DFT results

unsupported (100) nanosheet of 6 cation layers taken from the θ polymorph of Al2O3 (C2/m), indexed on a 11.8 × 2.9 × 5.6 Å cell, 2×1 cell, with 1 × (O added as a peroxide) on each face per 33 Å² cell by r²SCAN on r²SCAN+rVV10 geometries (remark: not checked against measurements) => surface energy (mean of both faces, relative to the crystal and free O2 at 0 K) 1.3 J/m2, excess energy over the bulk corundum-type α phase (space group R-3c) and isolated O2 at 0 K 280.8 meV per cation, energy of the crystal that it was cut from relative to the bulk α (corundum, R-3c) phase 54.6 meV per cation, peroxide formation energy per added O, referenced to the clean slab and O2 (negative = exothermic) 1.094 eV, absolute vacuum-level difference between the two surfaces 0.00 eV
slab model of the monoclinic Hf0.5Zr0.5O2 (110) surface (P21/c, free-standing, 8 cation layers), Hf and Zr on alternate atomic planes, top and bottom surfaces each with 1 O exchanged for 1 NH per 38 Å² cell by one-shot HSE06 on r²SCAN+rVV10 orbitals and geometries (remark: not checked against measurements) => surface energy (mean of both faces, relative to the crystal and free NH3 and H2O at 0 K) 1.9 J/m2, energy above the monoclinic bulk (space group P21/c), with NH3 and H2O referenced to the free molecules at 0 K 570.4 meV per cation, energy of the uncleaved crystal above the bulk monoclinic phase (space group P21/c) 0.1 meV per cation, energy of reaction of the bare film with NH3 to release H2O, per O replaced by NH (exothermic if negative) 1.122 eV
unsupported (111) nanosheet comprising 2 cationic layers of orthorhombic Pca21-HfO2, polarization along c, 1 OH⁻ adsorbed on the positive surface and 1 H⁺ on the negative surface per 45 Å² cell by r²SCAN on r²SCAN+rVV10 geometries (remark: not checked against measurements) => surface energy (mean of both faces, relative to the crystal and free H2O at 0 K) 1.1 J/m2, energy with respect to the bulk monoclinic (P21/c) phase and isolated H2O at 0 K 798.6 meV per cation, energy of the uncleaved crystal above the bulk monoclinic phase (space group P21/c) 61.7 meV per cation, adsorption energy ΔE_ads of H2O on the bare slab, normalized per pair of surface charges added (negative if stabilizing) -1.745 eV
freestanding (100)-oriented rutile TiO2 (P42/mnm) film 6 cation layers thick, ε_∥ = -2% (biaxial), no surface passivation by HSE06 on r²SCAN+rVV10 geometries (remark: not checked against measurements) => surface energy (mean of both faces, relative to the equally strained crystal) 0.8 J/m2, absolute vacuum-level difference between the two surfaces 0.02 eV
MoSi2, (2 2 -1) surface, C11b structure, unreconstructed, vicinal to (110), third lowest-energy edge termination in PBEsol at midway chemical potentials, whose least coordinated atom is Mo with 5 neighbours, with 1 fewer Si atom per period than the crystal and its terraces would have by DFT (PBEsol) (remark: not checked against measurements) => surface energy (chemical potentials midway between the pure elements' limits) 2.8 J/m2
unsupported (010) nanosheet comprising 6 cationic layers of orthorhombic Pca21-ZrO2, [001] polar axis, added O coverage of 2 per 27 Å² on each face, bound as peroxide by PBEsol on r²SCAN+rVV10 geometries (remark: not checked against measurements) => surface energy (mean of both faces, relative to the crystal and free O2 at 0 K) 1.8 J/m2, energy with respect to the bulk monoclinic (P21/c) phase and isolated O2 at 0 K 540.8 meV per cation, energy of the uncleaved crystal above the bulk monoclinic phase (space group P21/c) 52.3 meV per cation, peroxide formation energy per added O, referenced to the clean slab and O2 (negative = exothermic) 0.036 eV, absolute vacuum-level difference between the two surfaces 0.02 eV
a free-standing (0001) film of 10 cation layers cut from wurtzite (P63mc) GaN, 2×2 cell, with 3 × (F⁻ added on the positive face and H⁺ added on the negative face) per 35 Å² cell by one-shot HSE06 on r²SCAN+rVV10 orbitals and geometries (remark: not checked against measurements) => surface energy (mean of both faces, relative to the crystal and free HF at 0 K) 0.2 J/m2, excess energy over bulk wurtzite (space group P63mc) and isolated HF at 0 K 18.9 meV per cation
PtSi(011) in #62, outer planes as cut: Pt2/Pt2/Si2/Si2 at depths of 0.0/0.4/1.2/2.2 Å, axes: 5.7 × 3.6 × 6.0 Å by RPBE//rev-vdW-DF2 (remark: not checked against measurements) => surface energy (at mid-range chemical potentials) 1.3 J/m2
CoSi2(132), fluorite structure, unreconstructed, vicinal to (111), terraces terminated by a complete Si-Co-Si trilayer, most stable edge termination in PBEsol at mid-range chemical potentials, lowest-coordinated atom 5-fold Si, Si excess of 1 per period relative to bulk plus terraces by DFT (PBEsol) (remark: not checked against measurements) => surface energy (chemical potentials midway between the pure elements' limits) 2.0 J/m2
free-standing (11-20) film of 3 cation layers cut from hexagonal (P-3m1) La2O3, pristine surface, indexed using lattice parameters 3.9, 3.9 and 6.1 Å by LDA on r²SCAN+rVV10 geometries (remark: not checked against measurements) => surface energy (mean of both faces) 1.2 J/m2, energy relative to the bulk hexagonal (P-3m1) phase 1041.7 meV per cation, absolute vacuum-level difference between the two surfaces 0.01 eV
Ni2Si(111) in #62, outer planes as cut: Si/Si/Ni/Ni at depths of 0.0/0.2/0.8/0.9 Å, axes: 5.0 × 3.7 × 7.0 Å by optB88-vdW//rev-vdW-DF2 (remark: not checked against measurements) => surface energy (at mid-range chemical potentials) 2.1 J/m2
unsupported MgO(110) film (NaCl structure, Fm-3m, 9 cation layers), bare surfaces by r²SCAN on r²SCAN+rVV10 geometries (remark: not checked against measurements) => surface energy (mean of both faces) 2.5 J/m2, energy relative to the bulk rock salt (Fm-3m) phase 433.3 meV per cation, absolute vacuum-level difference between the two surfaces 0.00 eV
Pt2Si(213) in #139, outer planes as cut: Si/Pt/Pt/Si at depths of 0.0/0.3/1.0/1.3 Å, axes: 4.0 × 4.0 × 6.0 Å by rev-vdW-DF2 (remark: not checked against measurements) => surface energy (at mid-range chemical potentials) 1.8 J/m2, surface energy (Si-poor limit) 1.9 J/m2, surface energy (Si-rich limit) 1.6 J/m2
TiN(221) in #225, unreconstructed stepped surface with N-terminated (111) terraces, edge termination ranked second in stability by PBEsol at midpoint chemical potentials, minimum coordination number 2 (on N), N-enriched by 0.33 atoms per period vs. bulk and terraces by RPBE on rescaled PBEsol geometries (remark: not checked against measurements; a single point with large forces left, so relaxing it would change the energy; may include a rearrangement that the flat terrace's cell can't make) => surface energy (chemical potentials midway between the pure elements' limits) 3.9 J/m2